[r²SCAN] BiPtS (P213), (210) surface: work function Φ = 4.5 eV
[r²SCAN] Hf3Al4C6 (R-3m): formation energy per atom = -0.6 eV atom⁻¹
[r²SCAN] Sc2Pd2In (P42/mnm): density = 7.31 g/cm3, formation energy ΔEcp relative to the most competing phases = -15 meV/atom, cohesive energy = 4.60 eV atom⁻¹, total DOS at the Fermi energy = 0.48 per eV per atom
[r²SCAN+rVV10] CoThCl (R-3m): largest local moment = 0.44 μB, saturation magnetic polarisation Js = 0.00 T, abs(P(EF)) = 0.00 %, energy of the lowest non-ferromagnetic order relative to the ferromagnetic state = -37 meV per magnetic atom
[r²SCAN+rVV10] stannite Cu2HgSnTe4: elongation of the Wulff shape = 1, flatness of the equilibrium crystal shape = 1.09, area fraction of the dominant facet family in the Wulff shape = 31 %, mean surface energy of the equilibrium morphology = 0.46 J/m^2, formation energy of a 5 nm nanoparticle = -0.058 eV atom⁻¹, Wulff crystal sphericity = 0.96
[r²SCAN] FeIr4 (I4/m), dilute Hf solute: ΔH_sol(Hf) = -2.23 eV, Hf solution enthalpy at saturation = 1.07 eV, lattice volume change per dissolved hafnium atom = 7.2 Å³
[r²SCAN] HfRuSi (Ima2): volume = 15 Å^3/atom
[r²SCAN] La2Zr3Ge4 (P21/c): elongation of the Wulff shape = 1.02, flatness of the equilibrium crystal shape = 1.19, area fraction of the dominant facet family in the Wulff shape = 23 %, mean surface energy of the equilibrium morphology = 1.32 J/m^2, formation energy of a 5 nm nanoparticle = -0.701 eV atom⁻¹, Wulff crystal sphericity = 0.94